{"formula": "H-passivated Si(001)-2×1", "case": "band of the twist of SiH2 bonded to two Si (2 modes per cell) at the reacting site before the step H* + H* → H2(g) (with both atoms from the first of two neighbouring top atoms that aren't dimerised (SiH-H and SiH-H); each site atom also has an outer H), 2.4 nm² surface cell", "xc": "DFT (PBEsol)", "remark": "not checked against measurements", "infrared intensity (per cell, field normal to the surface) [km/mol]": 0.0}
{"formula": "hydroxylated (101) face of α-cristobalite SiO2 with 4.9 OH nm⁻² present as single silanols", "case": "band of the O-H stretch of hydrogen-bonded OH bonded to Si (the highest in wavenumber of 3 such; one mode per cell) at the reacting site after the step O-H* + Si(nPr)(OMe)3 → O-Si(nPr)(OMe)2* + MeOH, 1.6 nm² surface cell", "xc": "DFT (PBEsol)", "remark": "not checked against measurements; the product may have lower forms", "infrared intensity (per cell, field normal to the surface) [km/mol]": 9.2}
{"formula": "bare Ru(0001)", "case": "band of the C-C stretch of CH bonded to two C and Ru (mixed with the bend of CH bonded to two C and Ru; the highest in wavenumber of 4 such; 2 modes per cell) at the reacting site after the step aniline → NHPh* + H* (aniline dissociates at a bond to H), 1.0 nm² cell", "xc": "DFT (PBEsol)", "remark": "not checked against measurements; the product may have lower forms", "infrared intensity (per cell, field normal to the surface) [km/mol]": 1.4}
{"formula": "NH2/NH-terminated β-Si3N4(0001) (6.0 NH2 nm⁻², 6.0 NH nm⁻²)", "case": "band of the Si-N stretch of NH2 bonded to Si (mixed with the motion of the slab's own bonds; 2 modes per cell) at the reacting site before the step N-H* + Hf(MeCp)2Me(OMe) → N-Hf(MeCp)2(OMe)* + CH4, 1.5 nm² surface cell", "xc": "DFT (PBEsol)", "remark": "not checked against measurements", "infrared intensity (per cell, field normal to the surface) [km/mol]": 35}